Simulation summary

According to harmonic transition-state theory on r2SCAN+rVV10//rev-vdW-DF2, the reaction Ru(CH2CHCH2)2(cod)* → Ru(CH2CHCH2)(CH2CCH2)(cod)* + H* on Ru(0001) precovered with 7.5 NH per nm² (1.59 nm² cell, cod: 1,5-cyclooctadiene) (remark: the same calculation in rev-vdW-DF2 missed its lab check on clean surfaces' barriers; the layer has a lower arrangement that the search missed; any barrier to entering the layer is left out; may be too fast, as any rise to the separated fragments isn't counted) has a log10 of the reactive uptake coefficient at 300 °C, excluding site blocking by the layer of 0.0.

At the harmonic transition-state theory on RPBE//rev-vdW-DF2 level, the elementary step HCOOH(ad) → CHOH(ad) + O(ad) on acac-modified Ir(111) (ligand density 3.1 nm⁻²) (1.61 nm² cell, acac: acetylacetonate) (remark: the layer has a lower arrangement that the search missed; counts from the reactant's rearranged layer; the top may be too high, as its layer is in a higher form than the reactant's; the search may have missed a lower arrangement of the layer) shows a log10 of the reactive uptake coefficient at 300 °C, excluding site blocking by the layer of -29.7.

According to harmonic transition-state theory on r2SCAN+rVV10//rev-vdW-DF2, *MoCl₄ → *MoCl₃ + *Cl on Mo(321) predosed with aluminum to 5.4 atoms nm⁻² (simulation cell of 1.11 nm² in the surface plane) (remark: the same calculation in rev-vdW-DF2 missed its lab check on clean surfaces' barriers; may be too fast, as any rise to the separated fragments isn't counted) has a base-10 logarithm of the reactive sticking coefficient at 300 °C of 0.0.

According to harmonic transition-state theory on optB88-vdW//rev-vdW-DF2, (CH₃)₃CNH₂* → CH₃C(CH₂)(CH₃)NH₂* + H*, Rh(111), 2.5 Me-amd nm⁻² precoverage (1.57 nm² cell, Me-amd: N,N'-dimethylacetamidinate) (remark: the same calculation in rev-vdW-DF2 missed its lab check on clean surfaces' barriers; any barrier to entering the layer is left out; may be too fast, as any rise to the separated fragments isn't counted) has a log10 of the reactive uptake coefficient at 300 °C, excluding site blocking by the layer of -1.6.

According to harmonic transition-state theory on r2SCAN+rVV10//rev-vdW-DF2, HF* → F* + H* on Si-terminated tetragonal WSi₂(112) with 16.9 F/nm² precoverage (simulation cell of 1.24 nm² in the surface plane) (remark: the same calculation in rev-vdW-DF2 missed its lab check on clean surfaces' barriers; the layer has a lower arrangement that the search missed; the surface itself rearranges; may include a further rebuilding of the surface) has a log10 of the reactive uptake coefficient at 300 °C, excluding site blocking by the layer of -5.9.